{"compound": "non-crystalline SiOₓ of composition x = 1.5 (Si44O66 cell)", "system": "one NH3 molecule, at one cell's bottleneck, in a ring of 10 Si and 4 O atoms, centred 1.7 Å from the nearest atom of the undisturbed glass, closest contact H to O 1.98 Å, at the transition state", "method": "r2SCAN+rVV10", "remark": "the glass is a bond-switching model; for the intact gas, which may also react with the glass; a lower path may be missing", "harmonic vibrational frequency of the guest's highest mode with the glass atoms frozen [cm^-1]": 3500, "2nd highest harmonic frequency of the guest (host atoms fixed) [cm^-1]": 3440, "harmonic wavenumber ν̃ of the 3rd highest guest mode in a rigid glass matrix [cm^-1]": 3350, "4th highest harmonic normal-mode frequency of the gas species with the glass network fixed [cm^-1]": 1630, "5th highest harmonic normal-mode frequency of the gas species with the glass network fixed [cm^-1]": 1600, "6th highest harmonic normal-mode frequency of the gas species with the glass network fixed [cm^-1]": 1310}